Simulation summary

formula & symmetry & case & method & result \\
\hline
Eu-Mg-Y compound Eu$_3$Mg$_4$Y & P4/mmm, #123 & - & HSE06 & net magnetic moment 2.79 μB per atom \\
W-Ru-Ag compound W$_2$RuAg & P4/mmm, #123 & - & r²SCAN-L & density of states within about 0.2 eV of the Fermi level 0.607 states/eV per atom; mean Fermi velocity 4.582 10⁵ m/s \\
Ga$_2$F$_3$ (gallium fluoride) & C2/m, #12 & - & r2SCAN & density 4.585 g/cm³; mean distance to the nearest neighbour 2.035 Å; lattice constant a 14.26 Å; lattice constant b 3.972 Å \\
Fe-Co compound Fe$_6$Co & R$\bar{3}$m, #166 & at 3 gigapascals & HSEsol & net magnetic moment 2.61 μB per atom \\